First-principles data

Within DFT-r2SCAN, a silicon disulfide(1 0 0) slab [Pna2₁] (11.7 Å film) is found to have an ionization energy of 6.54 eV.
Within DFT-HSE06, a Sn₂GeSi(0 0 1) slab [P2₁/m] (20.9 Å film, hydrogen-capped) is found to have an ionization energy of 4.71 eV.
A 2D sheet of W₅S₇Se₃ was studied in DFT-r2SCAN (remark: doubtful), where its ionization energy equals 5.64 eV.
a CsOsNO₃(0 1 0) slab [Pnma] (7.3 Å film) was studied in HISS+SOC, where its ionization energy equals 8.58 eV.